Simulation summary

CoFe₁₄Ga (Cmmm, orthorhombic) | r²SCAN | average Bader charge of Fe: 0.03 e | average Bader charge of Co: -0.24 e | average Bader charge of Ga: -0.14 e
LaCoRhSi2 (I-4m2) | r²SCAN | average volume per atom: 17.1 Å3/atom
Sc₂SiZn₁₆ (R3m, rhombohedral) | r²SCAN | R at λ = 450 nm: 65 % | R at λ = 550 nm: 60 % | R at λ = 633 nm: 59 % | R at λ = 650 nm: 59 %
AsBO₅Ra (P3₁21, trigonal) | r²SCAN | zz component of the Ra electric-field-gradient tensor in its principal axis system: -24.0 ×10²¹ V/m² | η of the EFG at Ra: 0.27 | zz component of the B electric-field-gradient tensor in its principal axis system: -0.75 ×10²¹ V/m² | η of the EFG at B: 0.74 | abs(C_Q) for B: 0.738 MHz | max. NQR freq. (B): 0.401 MHz
CoNbNiRu (Pmmm, orthorhombic) | r²SCAN | 11 component of the elastic stiffness tensor in Voigt notation: 298 GPa | 12 component of the elastic stiffness tensor in Voigt notation: 206 GPa | 13 component of the elastic stiffness tensor in Voigt notation: 151 GPa | 22 component of the elastic stiffness tensor in Voigt notation: 358 GPa | 23 component of the elastic stiffness tensor in Voigt notation: 182 GPa | 33 component of the elastic stiffness tensor in Voigt notation: 321 GPa
CaO₁₂Pd₃Ti₄ (Im3̄, cubic) | r2SCAN shifted to the HSE06 gap | static refractive index n(0): 2.65 | electronic dielectric constant: 7.02 | real part of the complex refractive index at 589 nm: 2.97 | absorption threshold for vertical transitions at α = 1 μm⁻¹: 2.22 eV | theoretical absorption onset relative to the band gap: 0.08 eV | absorption threshold for vertical transitions at α = 10 μm⁻¹: 2.48 eV
InLa₂Pt₄Si₃ (P4̄m2, tetragonal) | r²SCAN | volume-normalized absorption cross section of a small nanosphere in water (400–700 nm): 22 μm²/μm³ | volume-normalized absorption cross section of a small nanosphere in water (700–1350 nm): 7.2 μm²/μm³
Br₈Ga₂PbU (P2/m, monoclinic) | r2SCAN+U | lead 6s occupation number per atom: 2.0 | occupied Pb 6s band centre relative to the VBM: -7.24 eV | lead 6p occupation number per atom: 1.3 | gallium 4s occupation number per atom: 1.9 | occupied Ga 4s band centre relative to the VBM: -2.99 eV | gallium 4p occupation number per atom: 0.9